Simulation summary

crystal & symmetry & system & method & remark & result \\
\hline
monoclinic Ca3Pt6PdB2 & C2/m, No. 12 & neutral vacancy on the Ca sublattice (20-fold site), calculated in a cell of 36 atoms & r2SCAN+SOC & - & N(E) within ~0.4 eV of E_F 0.325 states/eV per atom \\
monoclinic LiAl2Pt3Pd6 & C2/m, No. 12 & - & r²SCAN & - & N(E) within ~0.4 eV of E_F 0.742 states/eV per atom; modulus of rigidity (Hill average) 58.56 GPa; VRH Young's modulus 158.8 GPa; mixing enthalpy with respect to P4/mmm LiPtPd2 and P4/mmm AlPtPd2 -1.772 meV atom⁻¹; ν_H 0.356; v_L (polycrystal) 4.616 km/s \\
monoclinic TiTaO4 & P21/c, No. 14 & neutral vacancy on the Ti sublattice, calculated in a cell of 36 atoms & r²SCAN & - & N(E) within ~0.4 eV of E_F 0.252 states/eV per atom; spin polarisation in the vicinity of the Fermi level 50.33 %; net magnetic moment of the simulation cell (spin only) 1.996 μ_B; largest on-site spin moment 0.607 μ_B \\
trigonal niobium(II) sulfide & P3m1, No. 156 & - & TASK & - & N(E) within ~0.4 eV of E_F 0.541 states/eV per atom \\
triclinic Ba5Mg4In4 & P-1, No. 2 & neutral interstitial H atom, calculated in a cell of 26 atoms & r2SCAN+SOC & - & N(E) within ~0.4 eV of E_F 0.728 states/eV per atom \\
tetragonal CaLa2SnN & P4/mmm, No. 123 & - & HSE & - & N(E) within ~0.4 eV of E_F 0.365 states/eV per atom \\
TaIr & Pmma & Cd substituting for Ir (site 2 of 2), 1 in 12 & GGA-PBEsol & - & N(E) within ~0.4 eV of E_F 0.752 states/eV per atom \\
trigonal ZrTaSe2Te2 & P-3m1, No. 164 & Ta-site Nb, 8.33% Nb-doped & rVV10 & doubtful: the cells may differ in a second way, such as a distortion that only some of them made, so their differences needn't come from the stated change & N(E) within ~0.4 eV of E_F 0.421 states/eV per atom \\
tetragonal La4AsTe3 & I4/mmm, No. 139 & Te-site Cl (site 1 of 2), 16.7% Cl-doped & HSE & - & N(E) within ~0.4 eV of E_F 0.452 states/eV per atom \\
hexagonal titanium(II) selenide & P-6m2, No. 187 & Se-site S, 1 in every 18 substituted & GFN1-xTB (tight binding) & - & N(E) within ~0.4 eV of E_F 3.140 states/eV per atom \\
tetragonal PtPd12In3 & P4/mmm, No. 123 & neutral vacancy on the Pd sublattice (site 5 of 5), calculated in a cell of 32 atoms & r²SCAN & - & N(E) within ~0.4 eV of E_F 0.870 states/eV per atom \\
BaCuGa3 & I4mm & - & r²SCAN & - & N(E) within ~0.4 eV of E_F 0.408 states/eV per atom \\
rhombohedral Sc4CoZnGa2 & R-3m, No. 166 & - & vdW-DF-cx & - & N(E) within ~0.4 eV of E_F 0.595 states/eV per atom; spin polarisation in the vicinity of the Fermi level 3.11 %; largest on-site spin moment 0.941 μ_B \\
rhombohedral AuInO2 & R-3m, No. 166 & - & vdW-DF-cx & - & N(E) within ~0.4 eV of E_F 0.189 states/eV per atom \\
trigonal PdAu3In3Sn3 & P3m1, No. 156 & neutral Pd-on-Sn antisite defect (6-fold site), calculated in a cell of 30 atoms & HSE & doubtful & N(E) within ~0.4 eV of E_F 0.324 states/eV per atom \\
trigonal MoRu2 & P3m1, No. 156 & Mo-site Mn (site 2 of 4), 8.33% Mn-doped & GGA-PBEsol & - & N(E) within ~0.4 eV of E_F 0.920 states/eV per atom \\
monoclinic Sc4SbBi3 & P2/c, No. 13 & Sc-site Pb (next to 5 Bi and 1 Sb), 12.5% Pb-doped & LDA & - & N(E) within ~0.4 eV of E_F 0.320 states/eV per atom \\
tetragonal HfTiAl2 & P4/mmm, No. 123 & Hf-site Zr, 1 in every 8 substituted & BEEF-vdW & - & N(E) within ~0.4 eV of E_F 0.815 states/eV per atom \\
rhombohedral Co3NiAs3S5 & R3, No. 146 & Co-site Cr, 1 in every 6 substituted & LDA & - & N(E) within ~0.4 eV of E_F 0.440 states/eV per atom \\
cubic Hf4O & Pm-3m, No. 221 & - & GGA-PBEsol & - & N(E) within ~0.4 eV of E_F 0.737 states/eV per atom \\
monoclinic MgSn4Se5 & C2/m, No. 12 & Se-site I (site 2 of 3), 1 in every 15 substituted & HISS & - & N(E) within ~0.4 eV of E_F 0.124 states/eV per atom \\
Ni2In3 & P-3m1 & Y substituting for In (6-fold site), 11.1% Y & GGA-PBEsol & - & N(E) within ~0.4 eV of E_F 0.366 states/eV per atom \\
rhombohedral WTi2Si2C5 & R3m, No. 160 & neutral W-on-Si antisite defect (site 1 of 2), calculated in a cell of 40 atoms & r²SCAN & doubtful: the average over energy may be far from the value at the Fermi level itself, and can even change the other way & N(E) within ~0.4 eV of E_F 0.301 states/eV per atom \\
orthorhombic Ca2Pt3AlSi4 & C222, No. 21 & Pt-site Pd (4-fold site), 1 in every 9 substituted & OFR2 & - & N(E) within ~0.4 eV of E_F 0.351 states/eV per atom \\
hexagonal Nb3CN2 & P-6m2, No. 187 & N-site P (site 2 of 3), 1 in every 16 substituted & HSE & - & N(E) within ~0.4 eV of E_F 0.333 states/eV per atom \\
D019 titanium trialuminide & - & - & LDA & - & N(E) within ~0.4 eV of E_F 0.572 states/eV per atom \\
rhombohedral SnSi6C2Ge5 & R3m, No. 160 & - & r²SCAN & - & N(E) within ~0.4 eV of E_F 0.054 states/eV per atom \\
hexagonal Ta2VCo3 & P63/mmc, No. 194 & - & r²SCAN & - & N(E) within ~0.4 eV of E_F 1.085 states/eV per atom \\
trigonal Hf3TaAl2C2 & P3m1, No. 156 & neutral vacancy on the Hf sublattice (site 1 of 3), calculated in a cell of 32 atoms & TASK & - & N(E) within ~0.4 eV of E_F 0.283 states/eV per atom \\
cubic Y3GaO & Pm-3m, No. 221 & neutral Ga-on-Y antisite defect, calculated in a cell of 40 atoms & OFR2 & - & N(E) within ~0.4 eV of E_F 0.586 states/eV per atom \\
orthorhombic RuRhAl12 & Amm2, No. 38 & - & HSE & - & N(E) within ~0.4 eV of E_F 0.253 states/eV per atom \\
Cu3SbS4 & Pmn21 & Hg substituting for Cu (site 1 of 2), 1 in 12 & HSE & - & N(E) within ~0.4 eV of E_F 0.285 states/eV per atom \\